DFT results

Formula	Symmetry	Theory	DOS within ~0.4 eV of EF [states/eV per atom]
YbH2O2Cl	P2_1/m, #11	r²SCAN+rVV10	1.984